DFT results

crystal; case; theory; remark; log₁₀ of the rate of crossing the barrier from the gas, per free site, in s⁻¹, at p = 1 Torr and T = 200 °C; log₁₀ of the rate of crossing the barrier from the gas, per free site, in s⁻¹, at p = 1 Torr and T = 300 °C; log₁₀ of the rate of crossing the barrier from the gas, per free site, in s⁻¹, at p = 1 Torr and T = 400 °C; log10 of the surface reaction rate constant in s⁻¹, starting from the adsorbed state, at 100 °C; log10 of the surface reaction rate constant in s⁻¹, starting from the adsorbed state, at 200 °C; log10 of the surface reaction rate constant in s⁻¹, starting from the adsorbed state, at 300 °C
α-cristobalite SiO2(101) with 4.9 single silanols per nm²; "reaction O-AlMeCl* + H2O → O-AlCl(OH)* + CH4 (co-reactant's ligand exchange; following O-H* + AlMe2Cl → O-AlMeCl* + CH4; the grafted Al is bonded to one O and one OH of the surface), 1.63 nm² cell"; transition-state theory on RPBE//r2SCAN+rVV10; r2SCAN+rVV10 missed its lab check on barriers; -2.5; -1.9; -1.5; -2.5; 0.5; 2.4